[r2SCAN+rVV10] bare amorphous Al2O3, reaction Ru(tmm)(CO)3 → Ru(tmm)(CO)2* + CO (Ru(tmm)(CO)3 = tricarbonyl(trimethylenemethane)ruthenium) at a full inhibitor layer of (dimethylamino)trimethylsilane (bound by SiMe3(NMe2) → SiC4H12N* + CH3*; 0.9 per nm²), 1.11 nm² cell (remark: not checked against measurements; an unconfirmed saddle; one patch of a glass that a learned potential made): transition-state energy referenced to the reactants at infinite separation = 0.75 eV, transition-state energy relative to the adsorbed state = 1.64 eV, shift of the transition-state energy by the inhibitor, inhibited less uninhibited surface, each at its best site = 0.73 eV
[rev-vdW-DF2//r2SCAN+rVV10] bare Cu(111), reaction TiI4 → TiI3* + I* at a full inhibitor layer of butanethiol (bound by BuSH → C4H9S* + ½ H2; 6.1 per nm²), 1.48 nm² cell (remark: not checked against measurements; a surface atom is drawn up, over an unknown barrier; from a constrained structure, not a true saddle; its electronic state is in doubt): transition-state energy referenced to the reactants at infinite separation = 2.41 eV, transition-state energy relative to the adsorbed state = 2.97 eV, shift of the transition-state energy by the inhibitor, inhibited less uninhibited surface, each at its best site = 4.49 eV
[r2SCAN+rVV10] bare W(110) slab, reaction Hf(NMe2)4 → C8H23HfN4* + H* (by C-H scission; Hf(NMe2)4 = tetrakis(dimethylamido)hafnium) at a full inhibitor layer of tris(dimethylamino)(methyl)silane (bound by SiMe(NMe2)3 → SiC5H15N2* + C2H6N*; 1.3 per nm²), less one molecule per cell,, 1.48 nm² surface unit cell (remark: not checked against measurements): transition-state energy referenced to the reactants at infinite separation = -1.88 eV, transition-state energy relative to the adsorbed state = 0.37 eV, shift of the transition-state energy by the inhibitor, inhibited less uninhibited surface, each at its best site = 1.74 eV, adsorbed-product state energy with respect to the isolated reactants = -2.87 eV
[optB88-vdW//r2SCAN+rVV10] bare TiN(100), reaction GaMe3 → GaMe2* + Me* (GaMe3 = trimethylgallium) at a full inhibitor layer of butanethiol (bound by BuSH → C4H9S* + ½ H2; 5.6 per nm²), 1.78 nm² cell (remark: not checked against measurements; from a constrained structure, not a true saddle; the inhibitors move aside, over an unknown barrier; the reference layer relaxed to a lower form): transition-state energy referenced to the reactants at infinite separation = 3.30 eV, shift of the transition-state energy by the inhibitor, inhibited less uninhibited surface, each at its best site = 3.36 eV
[r2SCAN+rVV10] amorphous WO3 with 4.1 OH per nm² (a model of tungsten's native oxide), reaction MoCl5 → MoCl4* + Cl* at a full inhibitor layer of ethanol (bound by EtOH + OH* → C2H5O* + H2O; 3.4 per nm²), 1.46 nm² cell (remark: not checked against measurements; one patch of a glass that a learned potential made): transition-state energy referenced to the reactants at infinite separation = -0.89 eV, transition-state energy relative to the adsorbed state = 0.20 eV, shift of the transition-state energy by the inhibitor, inhibited less uninhibited surface, each at its best site = -0.15 eV, adsorbed-product state energy with respect to the isolated reactants = -1.16 eV
[HSE06-D3(BJ)//r2SCAN+rVV10] hydroxylated (0001) surface of wurtzite ZnO with 5.6 bridging OH groups per nm², reaction MoCl5 → MoCl4* + Cl* at a full inhibitor layer of aniline (bound by aniline + OH* → C6H6N* + H2O; 4.9 per nm²), 1.44 nm² surface unit cell (remark: not checked against measurements; a structure isn't fully relaxed; from a constrained structure, not a true saddle; the polar slab has an unscreened field): transition-state energy referenced to the reactants at infinite separation = 6.38 eV, shift of the transition-state energy by the inhibitor, inhibited less uninhibited surface, each at its best site = 11.08 eV
[optB88-vdW//r2SCAN+rVV10] bare Ru(0001), reaction Hf(NMe2)4 → Hf(NMe2)3* + NMe2* (Hf(NMe2)4 = tetrakis(dimethylamido)hafnium) at a full inhibitor layer of phenol (bound by phenol → C6H5O* + ½ H2; 2.5 per nm²), 1.57 nm² cell (remark: not checked against measurements; from a constrained structure, not a true saddle; the inhibitors move aside, over an unknown barrier): transition-state energy referenced to the reactants at infinite separation = 0.64 eV, transition-state energy relative to the adsorbed state = 1.66 eV, shift of the transition-state energy by the inhibitor, inhibited less uninhibited surface, each at its best site = 3.20 eV
[rev-vdW-DF2//r2SCAN+rVV10] clean (111) face of CoSi2 exposing a Si-Co-Si triple layer, reaction HfCl4 → HfCl3* + Cl* at a full inhibitor layer of (dimethylamino)trimethylsilane (bound by SiMe3(NMe2) → SiC5H14N* + H*; 2.7 per nm²), less one molecule per cell,, 1.10 nm² surface unit cell (remark: not checked against measurements; the top may be a constrained point on the way into the layer): transition-state energy referenced to the reactants at infinite separation = -0.40 eV, shift of the transition-state energy by the inhibitor, inhibited less uninhibited surface, each at its best site = 0.40 eV
[rev-vdW-DF2//r2SCAN+rVV10] bare cubic TaN(100), distorted, reaction Hf(NMe2)4 → C8H23HfN4* + H* (by C-H scission, on the surface's metal atoms; Hf(NMe2)4 = tetrakis(dimethylamido)hafnium) at a full inhibitor layer of (dimethylamino)trimethylsilane (bound by SiMe3(NMe2) → SiC5H14N* + ½ H2; 1.9 per nm²), less one molecule per cell,, 1.54 nm² cell (remark: not checked against measurements; its electronic state is in doubt; the ideal slab's distortion is peculiar to this cell): transition-state energy referenced to the reactants at infinite separation = 0.14 eV, transition-state energy relative to the adsorbed state = 1.21 eV, shift of the transition-state energy by the inhibitor, inhibited less uninhibited surface, each at its best site = 2.98 eV
[optB88-vdW//r2SCAN+rVV10] amorphous SiO2 with 4.1 OH per nm², reaction O-[C10H23Si]* + Ru(EtCp)2 → O-Ru(EtCp)* + [C10H23Si]EtCp (Ru(EtCp)2 = bis(ethylcyclopentadienyl)ruthenium) at a full inhibitor layer of (dimethylamino)dimethyl(octyl)silane (bound by SiMe2(nOct)(NMe2) + H* → SiC10H23* + C2H7N; 2.8 per nm²), less one molecule per cell,, 1.45 nm² cell (remark: not checked against measurements; from a constrained structure, not a true saddle; one patch of a glass that a learned potential made; the reference layer relaxed to a lower form; the slab has a lower form): transition-state energy referenced to the reactants at infinite separation = 4.28 eV, transition-state energy relative to the adsorbed state = 5.48 eV
[optB88-vdW//r2SCAN+rVV10] amorphous Si3N4 with 4.3 NH2 and 4.3 NH per nm², reaction [C9H21NO3Si]H* + HfCl4 → [C9H21NO3Si]HfCl3* + HCl at a full inhibitor layer of (3-aminopropyl)triethoxysilane (bound by APTES → SiC9H22NO3* + H*; 1.7 per nm²), 1.16 nm² cell (remark: not checked against measurements; from a constrained structure, not a true saddle; its edge-sharing tetrahedra may be unusually reactive; one patch of a glass that a learned potential made; the products lie above the transition state; the reference layer relaxed to a lower form; the slab has a lower form): transition-state energy referenced to the reactants at infinite separation = -0.17 eV
[r2SCAN+rVV10] amorphous Si2N2O surface model with NH2, OH and NH groups at respective areal densities of 1.7, 3.4 and 3.4 nm⁻², reaction O-[C3H9Si]* + Ru(EtCp)2 → O-Ru(EtCp)* + [C3H9Si]EtCp (Ru(EtCp)2 = bis(ethylcyclopentadienyl)ruthenium) at a full inhibitor layer of (dimethylamino)trimethylsilane (bound by SiMe3(NMe2) + H* → SiC3H9* + C2H7N; 2.5 per nm²), 1.18 nm² surface unit cell (remark: not checked against measurements; from a constrained structure, not a true saddle; its edge-sharing tetrahedra may be unusually reactive; one patch of a glass that a learned potential made; the slab has a lower form): transition-state energy referenced to the reactants at infinite separation = 4.76 eV, transition-state energy relative to the adsorbed state = 5.44 eV
[r2SCAN+rVV10] model ruthenium native oxide, disordered RuO2 on Ru(0001), OH density 3.8 per nm², reaction [C5H7O2]* + MoCl5 → Cl* + [C5H7O2]MoCl4* at a full inhibitor layer of acetylacetone (enol) (bound by Hacac + OH* → C5H7O2* + H2O; 2.5 per nm²), 1.57 nm² surface unit cell (remark: not checked against measurements; from a constrained structure, not a true saddle; one patch of a glass that a learned potential made; the top may be a constrained point on the way into the layer): transition-state energy referenced to the reactants at infinite separation = 0.23 eV, transition-state energy relative to the adsorbed state = 1.90 eV
[rev-vdW-DF2//r2SCAN+rVV10] a-HfO2 with an OH site density of 6.7 sites/nm², reaction O-H* + Hf(NO3)4 → O-Hf(NO3)3* + HNO3 at a full inhibitor layer of (dimethylamino)trimethylsilane (bound by SiMe3(NMe2) + H* → SiC3H9* + C2H7N; 2.5 per nm²), 1.19 nm² surface unit cell (remark: not checked against measurements; from a constrained structure, not a true saddle; one patch of a glass that a learned potential made): transition-state energy referenced to the reactants at infinite separation = 0.68 eV, transition-state energy relative to the adsorbed state = 1.24 eV, shift of the transition-state energy by the inhibitor, inhibited less uninhibited surface, each at its best site = 1.82 eV
[optB88-vdW//r2SCAN+rVV10] native cobalt oxide, modelled as wurtzite CoO(0001) with 5.7 bridging OH/nm², reaction Ru(tmm)(CO)3 → Ru(tmm)(CO)2* + CO (Ru(tmm)(CO)3 = tricarbonyl(trimethylenemethane)ruthenium) at a full inhibitor layer of ethanol (bound by EtOH + OH* → C2H5O* + H2O; 5.7 per nm²), 1.40 nm² surface unit cell (remark: not checked against measurements; from a constrained structure, not a true saddle; the inhibitors move aside, over an unknown barrier; this method nearly closes the oxide's gap): transition-state energy referenced to the reactants at infinite separation = 3.51 eV, transition-state energy relative to the adsorbed state = 4.01 eV, shift of the transition-state energy by the inhibitor, inhibited less uninhibited surface, each at its best site = 2.88 eV
[HSE06-D3(BJ)//r2SCAN+rVV10] Si(100)-(2×1), with one Cl on each dimer atom, reaction Cl* + HfCp(NMe2)3 → NMe2* + Hf(C5H5)Cl(NMe2)2 (HfCp(NMe2)3 = (cyclopentadienyl)tris(dimethylamido)hafnium), 1.18 nm² cell (remark: r2SCAN+rVV10 missed its lab check on barriers; a lower path may exist): transition-state energy referenced to the reactants at infinite separation = 0.67 eV
[r2SCAN+rVV10] bare Mo(110) slab, reaction [C2H5S]* + Mo(CO)6 → [C2H5S]Mo(CO)5* + CO at a full inhibitor layer of diethyl sulfide (bound by Et2S → C2H5S* + C2H5*; 2.6 per nm²), 1.54 nm² surface unit cell (remark: not checked against measurements; from a constrained structure, not a true saddle): transition-state energy referenced to the reactants at infinite separation = 0.35 eV, transition-state energy relative to the adsorbed state = 0.96 eV
[rev-vdW-DF2//r2SCAN+rVV10] bare Co(0001) slab, reaction RuCp2 → C10H9Ru* + H* (by C-H scission; RuCp2 = bis(cyclopentadienyl)ruthenium), 0.84 nm² surface unit cell (remark: r2SCAN+rVV10 missed its lab check on barriers; a higher saddle may lie on the way): transition-state energy referenced to the reactants at infinite separation = -0.59 eV
[r2SCAN+rVV10] amorphous MoO3 with 4.1 OH per nm² (a model of molybdenum's native oxide), reaction O-H* + Ru(tmm)(CO)3 → O-Ru(CO)3(tmm·H)* (Ru(tmm)(CO)3 = tricarbonyl(trimethylenemethane)ruthenium) at a full inhibitor layer of ethanol (bound by EtOH + OH* → C2H5O* + H2O; 3.4 per nm²), 1.46 nm² cell (remark: not checked against measurements; from a constrained structure, not a true saddle; one patch of a glass that a learned potential made): transition-state energy referenced to the reactants at infinite separation = 0.06 eV, transition-state energy relative to the adsorbed state = 0.77 eV, shift of the transition-state energy by the inhibitor, inhibited less uninhibited surface, each at its best site = 0.01 eV
[rev-vdW-DF2//r2SCAN+rVV10] rutile SnO2(110) terminated by 4.7 terminal and 4.7 bridging OH groups per nm², reaction O-H* + MoCl5 → O-MoCl4* + HCl at a full inhibitor layer of (dimethylamino)trimethylsilane (bound by SiMe3(NMe2) + H* → SiC3H9* + C2H7N; 2.3 per nm²), less one molecule per cell,, 1.29 nm² surface unit cell (remark: not checked against measurements; sensitive to the slab's thickness): transition-state energy referenced to the reactants at infinite separation = -0.30 eV, transition-state energy relative to the adsorbed state = 0.84 eV, shift of the transition-state energy by the inhibitor, inhibited less uninhibited surface, each at its best site = 0.61 eV, adsorbed-product state energy with respect to the isolated reactants = -1.11 eV, E(separated products) − E(separated reactants) = -0.90 eV
[optB88-vdW//r2SCAN+rVV10] Si0.5Ge0.5(100)-(2×1):H (1 H per dimer atom), reaction Si-H* + Hf(NEtMe)4 → Si-Hf(NEtMe)3* + HNEtMe (Hf(NEtMe)4 = tetrakis(ethylmethylamido)hafnium), 1.22 nm² surface unit cell (remark: r2SCAN+rVV10 missed its lab check on barriers; one random arrangement of the alloy): transition-state energy referenced to the reactants at infinite separation = -0.50 eV
[r2SCAN+rVV10] bare Ir(111) slab, reaction MoO2Cl2 → MoO2Cl* + Cl* at a full inhibitor layer of (dimethylamino)trimethylsilane (bound by SiMe3(NMe2) → SiC5H14N* + ½ H2; 1.9 per nm²), less one molecule per cell,, 1.59 nm² surface unit cell (remark: not checked against measurements): transition-state energy referenced to the reactants at infinite separation = -2.62 eV, shift of the transition-state energy by the inhibitor, inhibited less uninhibited surface, each at its best site = -0.21 eV, adsorbed-product state energy with respect to the isolated reactants = -2.79 eV